AuYS₂(112̄0) slab (P3m1, no. 156), slab thickness = 4.4 Å
functional: r2SCAN
remark: doubtful
valence band maximum below the vacuum level: 5.01 eV

B1 PbS(001) slab, slab thickness = 11.9 Å
functional: WC
valence band maximum below the vacuum level: 4.49 eV
lab value: PbS (Fm-3m): ionisation energy = 5 eV (photoemission threshold)

Bi4Sb2Te9 (C2/m), sheet, 1 layer
functional: HSE06@PBE
valence band maximum below the vacuum level: 5.34 eV

Gd2O3, (0001) film, about 12 Å thick
functional: r²SCAN+D3(BJ)-ATM
valence band maximum below the vacuum level: 6.10 eV

Li₂LuCl₅(100) slab (I4/m, no. 87), slab thickness = 12.1 Å
functional: RPBE
valence band maximum below the vacuum level: 7.03 eV

In₆TeS₅, 2D sheet
functional: PBEsol
remark: doubtful
valence band maximum below the vacuum level: 6.31 eV

YNbO4 (P21), (100) surface, 10.2 Å film
functional: PBE
valence band maximum below the vacuum level: 6.57 eV

CdGePAs(112̄0) slab (R3m, no. 160), slab thickness = 8.1 Å
functional: r2SCAN
valence band maximum below the vacuum level: 5.02 eV